Simulation summary

Calculations on a Li(001) slab (Fm$\bar{3}$m) (d$_{slab}$ = 8.6 Å) with DFT-LDA yield a surface energy σ of 0.6 J m-2. Calculations on a (11-20) film of TiO (about 8 Å thick, with Si for the outermost Ti) with rVV10 yield a conduction band minimum below the vacuum level of 3.9 eV. With DFT (PBEsol), we obtain for a face-centered cubic Ru(001) slab (d$_{slab}$ = 16.9 Å) an average nearest-neighbor distance ⟨d$_{NN}$⟩ of 2.614 angstrom, a film thickness t from the outermost nuclear positions of 14.91 angstrom and a separation of the closest pair of atoms of 2.578 angstrom. With MACE-MPA-0 (machine-learned potential), we obtain for a neutral vacant gold site (Va$_{Au}$) (10-fold site) in Sc$_3$Au$_3$Ga$_8$ (C2/m) (relative to the pure elements, supercell of 28 atoms) a defect formation enthalpy ΔH$_f$ of 0.5 eV. With PBE+D3, we obtain for substitutional tin on the thallium site (Sn$_{Tl}$) in B2 MgTl (6.25% Sn substitution) a density of electronic states g(E) within roughly 0.4 eV on either side of the Fermi level of 0.402 states/eV per atom. Calculations on a neutral Na vacancy in NaLiNb2O6 (R3) (40-atom cell, from the pure elements) with DFT (PBEsol) (remark: doubtful: it includes the strain energy of another functional's geometry) yield a defect formation enthalpy ΔH$_f$ of 4.8 eV. With BLYP, we obtain for the (10-10) surface of delta′-NbN (P63/mmc) (10.3 Å film) a density of electronic states g(E) within roughly 0.2 eV on either side of the Fermi level of 0.519 states/eV per atom. With DFT-LDA, we obtain for the (0001) surface of Al2S3 (R-3c) (10.9 Å film) an ionization potential (IP) of 7.1 eV.